- Al₈As₇Sb (space group Pm), (001) biaxial strain, ε = -1%: PET-OMat-S (machine-learned potential) cell volume per atom 24.0 Å3/atom